Simulation summary

[transition-state theory on optB88-vdW//r2SCAN+rVV10] amorphous Al₂O₃ surface with an OH density of 7.2 nm⁻², WF6 adsorbed on a full inhibitor layer of aniline (bound by aniline + OH* → C6H6N* + H2O; 4.5 per nm²), in-plane cell area 1.11 nm² (remark: not checked against measurements; one patch of a glass that a learned potential made; the slab has a lower form; with estimated vibrations): log10 of the rate constant of molecular desorption in s⁻¹ (250 °C) = 12.8
[transition-state theory on r2SCAN+rVV10] Mo (110), bare, HfCl4 adsorbed on a full inhibitor layer of (dimethylamino)trimethylsilane (bound by SiMe3(NMe2) → SiC5H14N* + ½ H2; 2.0 per nm²), in-plane cell area 1.54 nm² (remark: not checked against measurements; it binds more strongly between the inhibitors; with estimated vibrations): log10 of the rate constant of molecular desorption in s⁻¹ (150 °C) = 12.3